## RhZnTlSe3 in R3m
r2SCAN meta-GGA results
E_form: -0.58 eV/atom

## (10-1) V3ScO9 surface in C2/m, on: anion
r2SCAN+U results
H adsorption energy at an anion site: -1.23 eV

## IrY7O12 in R-3
HSE06 hybrid DFT results
V/N: 14.1 Å³ per atom

## Ga3ZnCdAs3Se2 in C2
r2SCAN+rVV10 results
V/N: 23.6 Å³ per atom

## TlSi24As8 in P-3m1
r2SCAN meta-GGA results
area fraction of the dominant facet family in the Wulff shape: 85 %
flatness of the Wulff polyhedron: 10.20
elongation of the Wulff polyhedron: 1

## Mn7Al2Bi6 in C2/m
r2SCAN meta-GGA results
V/N: 22.0 Å³ per atom

## BiGa2Ba7 in Cmc21
r2SCAN+rVV10 results
V/N: 46.3 Å³ per atom

## (210) FeB-type manganese monoboride surface
r2SCAN meta-GGA results
molecular H2O adsorption energy (DFT, r2SCAN): -0.64 eV